Calculated properties

Compound & System & Method & Shortest Mn-Si distance [Å] & Shortest Mn-Ti distance [Å] & Bader charge of the Mn solute [e] & Expansion normal to the boundary, relative to the clean one [Å] & Magnetic moment of the Mn solute [μB] \\
\hline
Mn substituted for Si at the (131) twin boundary in TiSi$_2$ (C54 structure) & 2.74 solute atoms per nm², with a the shortest axis and c the longest & DFT (r2SCAN) & 2.53 & 2.78 & 0.36 & 0.09 & 3.28 \\